Calculated properties

Q: What does r2SCAN+rVV10 give for TiSi$_{2}$(010) [Cmcm] grown on NiS(02-21) [R3m]?
A: The ideal work of separation is 2.99 J/m², the shortest nearest-neighbor distance across the interface is 2.19 angstrom and the work function difference (TiSi$_{2}$ minus NiS) is -1.20 eV.